Calculated properties

* gas-phase dissociation TeCl(NEtMe)⁺ → Te(NEtMe) + Cl⁺: ωB97M-V//ωB97X-D3(BJ) (remark: not checked against measurements; the ion is at best metastable) dissociation energy at 0 K 7.97 eV
* gas-phase dissociation ZnMe(iPr)⁺ → ZnMe⁺ + iPr: ωB97M-V//ωB97X-D3(BJ) (remark: not checked against measurements) dissociation energy at 0 K 1.86 eV
* gas-phase dissociation Mo(iPr)Cl5⁻ → MoCl5 + iPr⁻: ωB97M-V//ωB97X-D3(BJ) (remark: not checked against measurements) dissociation energy at 0 K 4.98 eV
* the gas-phase dissociation RuEt(CO)2⁻ → RuEt(CO)⁻ + CO: ωB97M-V//ωB97X-D3(BJ) (remark: not checked against measurements; unsure, as CCSD(T) disagrees; a ground state's spin is unsure) dissociation energy at 0 K 2.55 eV
* unimolecular decomposition NbCl5(AsH3)⁻ → Cl + NbCl4(AsH3)⁻ in vacuum: ωB97M-V//ωB97X-D3(BJ) (remark: not checked against measurements; far from the other functionals) dissociation energy at 0 K 3.36 eV
* the gas-phase dissociation GaH2F⁺ (rearranged) → GaH2 + F⁺: ωB97M-V//ωB97X-D3(BJ) (remark: not checked against measurements) dissociation energy at 0 K 13.78 eV
* gas-phase dissociation Ru(O2CH)3⁺ → Ru(O2CH)2 + O2CH⁺ (rearranged): ωB97M-V//ωB97X-D3(BJ) (remark: not checked against measurements) dissociation energy at 0 K 1.64 eV
* gas-phase reaction SiHI2⁻ → SiI2 + H⁻: ωB97M-V//ωB97X-D3(BJ) (remark: not checked against measurements) dissociation energy at 0 K 4.12 eV
* gas-phase dissociation SiF3(acac)⁺ (rearranged) → SiF2(acac)⁺ + F, acac: acetylacetonato: ωB97M-V//ωB97X-D3(BJ) (remark: not checked against measurements) dissociation energy at 0 K 1.91 eV
* fragmentation of gas-phase GeH2(C2H4)⁺ to C2H4⁺ and neutral GeH2: ωB97M-V//ωB97X-D3(BJ) (remark: not checked against measurements) dissociation energy at 0 K 3.10 eV
* gas-phase dissociation GeH3(OiPr)⁺ → GeH2(OiPr)⁺ + H: ωB97M-V//ωB97X-D3(BJ) (remark: not checked against measurements) dissociation energy at 0 K 1.32 eV
* the gas-phase dissociation LaCl3(C2H4)⁻ → LaCl3⁻ + C2H4: ωB97M-V//ωB97X-D3(BJ) (remark: not checked against measurements) dissociation energy at 0 K 1.09 eV
* gas-phase dissociation HCOF⁻ → FCO⁻ (much stretched) + H: ωB97M-V//ωB97X-D3(BJ) (remark: not checked against measurements; the ion is at best metastable) dissociation energy at 0 K 1.30 eV
* reaction SiF(OH)3⁺(g) → Si(OH)3(g) + F⁺(g): ωB97M-V//ωB97X-D3(BJ) (remark: not checked against measurements) dissociation energy at 0 K 13.11 eV
* gas-phase dissociation HfCpF2⁺ → HfF2 + Cp⁺: ωB97M-V//ωB97X-D3(BJ) (remark: not checked against measurements; the spin-orbit correction may lower a closed shell slightly too much) dissociation energy at 0 K 5.88 eV
* gas-phase dissociation Ru(acac)2(CO)⁻ → Ru(acac)2⁻ + CO, acac: acetylacetonato: ωB97M-V//ωB97X-D3(BJ) (remark: not checked against measurements) dissociation energy at 0 K 1.63 eV
* gas-phase dissociation RhMeF2⁻ → RhF2 + CH3⁻: ωB97M-V//ωB97X-D3(BJ) (remark: not checked against measurements) dissociation energy at 0 K 4.45 eV
* reaction TaCl5⁺(g) → TaCl4(g) + Cl⁺(g): ωB97M-V//ωB97X-D3(BJ) (remark: not checked against measurements) dissociation energy at 0 K 6.22 eV
* gas-phase dissociation CH3CO⁻ → CMe⁻ + O, parent molecule: acetyl radical: ωB97M-V//ωB97X-D3(BJ) (remark: not checked against measurements) dissociation energy at 0 K 7.73 eV
* gas-phase dissociation Rh(MeCp)(C2H4)2⁻ → Rh(C2H4)2 + MeCp⁻: ωB97M-V//ωB97X-D3(BJ) (remark: not checked against measurements; the ion is at best metastable) dissociation energy at 0 K 1.55 eV
* the gas-phase dissociation CoCp(CNMe)⁻ → Co(CNMe) + Cp⁻, CNMe: methyl isocyanide: ωB97M-V//ωB97X-D3(BJ) (remark: not checked against measurements; spin-contaminated) dissociation energy at 0 K 2.48 eV
* YH⁺ → Y⁺ + H in the gas phase: ωB97M-V//ωB97X-D3(BJ) (remark: not checked against measurements; a ground state's spin is unsure; spin-contaminated) dissociation energy at 0 K 2.62 eV
* the gas-phase dissociation WF3Cl⁺ → WF3 + Cl⁺: ωB97M-V//ωB97X-D3(BJ) (remark: not checked against measurements; a ground state's spin is unsure) dissociation energy at 0 K 8.25 eV
* gas-phase dissociation Hdmpd⁺ → (CH3)2CCHCCH2 + CH3⁺, parent molecule: 2,4-dimethyl-1,3-pentadiene: ωB97M-V//ωB97X-D3(BJ) (remark: not checked against measurements) dissociation energy at 0 K 5.58 eV
* gas-phase dissociation SnCl(NMe2)2⁺ → Sn(NMe2)2⁺ + Cl: ωB97M-V//ωB97X-D3(BJ) (remark: not checked against measurements; a ground state's spin is unsure) dissociation energy at 0 K 2.42 eV
* the gas-phase dissociation AlMe2Ph⁺ → AlMe2⁺ + Ph: ωB97M-V//ωB97X-D3(BJ) (remark: not checked against measurements) dissociation energy at 0 K 1.52 eV
* the gas-phase dissociation TaCl4(OPh)⁺ → TaCl3(OPh)⁺ + Cl: ωB97M-V//ωB97X-D3(BJ) (remark: not checked against measurements) dissociation energy at 0 K 1.95 eV
* the gas-phase dissociation RhCp(NH3)⁻ (rearranged) → Rh(NH3) + Cp⁻: ωB97M-V//ωB97X-D3(BJ) (remark: not checked against measurements; the ion is at best metastable; a dipole-bound anion wouldn't show in this basis) dissociation energy at 0 K 1.44 eV
* reaction AlOF⁺(g) → AlO(g) + F⁺(g): ωB97M-V//ωB97X-D3(BJ) (remark: not checked against measurements) dissociation energy at 0 K 13.11 eV
* the gas-phase dissociation SbF2Cl⁻ → SbFCl + F⁻: ωB97M-V//ωB97X-D3(BJ) (remark: not checked against measurements) dissociation energy at 0 K 2.87 eV
* gas-phase dissociation PH2(OSiMe3)⁻ → PH(OSiMe3) + H⁻: ωB97M-V//ωB97X-D3(BJ) (remark: not checked against measurements; the ion is at best metastable) dissociation energy at 0 K 1.91 eV
* gas-phase dissociation AlMe2F⁻ → AlMe2 + F⁻: ωB97M-V//ωB97X-D3(BJ) (remark: not checked against measurements; the ion is at best metastable) dissociation energy at 0 K 3.60 eV